First-principles data

orthorhombic Ti2Sn3 [Cmce], r2SCAN structure, axes a < c < b by PBEsol + Boltzmann transport with a constant mean free path (remark: not checked against measurements) => transverse orbital magnetoresistance Δρ/ρ (averaged over three axes, with field times mean free path at 100 T nm) 3.5 %, transverse orbital magnetoresistance Δρ/ρ (averaged over three axes, with field times mean free path at 1000 T nm) 86 %, longitudinal orbital magnetoresistance Δρ/ρ (averaged over three axes, with field times mean free path at 100 T nm) 2.0 %, longitudinal orbital magnetoresistance Δρ/ρ (averaged over three axes, with field times mean free path at 1000 T nm) 34 %